Simulation summary

Q: What does DFT (LDA) give for BaCaTi2O6 in Amm2 (-1.5% biaxial strain in the (001) plane)?
A: The electron effective mass is 0.63 electron masses.

Q: What does DFT (LDA) give for an isolated sheet of InGaSSe (in-plane strain: -0.5%, biaxial)?
A: The electron effective mass is 0.19 electron masses.

Q: What does rev-vdW-DF2 give for HfPtS2Se2 in P2/m, #10?
A: The electron effective mass is 0.42 electron masses.

Task: estimate the PW91 result for barium calcium hafnium oxide (BaCaHf2O6) in I4mm, #107.
Answer: electron effective mass 0.59 electron masses

Task: estimate the SCAN result for MgCl2 in P42/mnm.
Answer: electron effective mass 0.39 electron masses

Q: What does DFT (LDA) give for MgSbF5 in P21/c, #14 (biaxially strained by +1.6% in the (010) plane)?
A: The electron effective mass is 0.87 electron masses.

Task: estimate the optB88-vdW result for CdGe2Br6 in P-3m1, #164.
Answer: electron effective mass 0.34 electron masses

Q: What does GLLB-SC give for zinc metasilicate in C2/m, #12 (under uniaxial strain of -2.25% in the [010] direction, other dimensions fixed)?
A: The electron effective mass is 0.39 electron masses.

Q: What does vdW-DF give for zirconium tin sulfide (ZrSn4S10) in P-3m1, #164?
A: The electron effective mass is 0.70 electron masses.

Q: What does RPBE give for lead cadmium sulfide (PbCd2S3) in Cc, #9 ([010] axis strained uniaxially by -1.2%)?
A: The electron effective mass is 0.71 electron masses.

Task: estimate the GLLB-SC result for gallium aluminum nitride (Ga5Al3N8) in Cm, #8 ([001] axis strained uniaxially by -0.75%).
Answer: electron effective mass 0.25 electron masses

Q: What does SCAN give for α-CsSnI3 in Pm-3m?
A: The electron effective mass is 0.09 electron masses.

Task: estimate the DFT-r2SCAN result for an isolated sheet of copper tungsten sulfide (uniaxial strain ε_yy = +4%, y in-plane and ⊥ shortest lattice vector) (remark: doubtful).
Answer: electron effective mass 1.27 electron masses

Task: estimate the DFT-PBE result for Fe3InO6 in R3 (remark: doubtful).
Answer: electron effective mass 3.72 electron masses

Task: estimate the DFT (LDA) result for tungsten molybdenum telluride (WMo3Te8) in Imm2, #44 (remark: doubtful).
Answer: electron effective mass 0.55 electron masses

Q: What does DFT-PBEsol give for titanium orthosilicate in F-43m, #216?
A: The electron effective mass is 3.60 electron masses.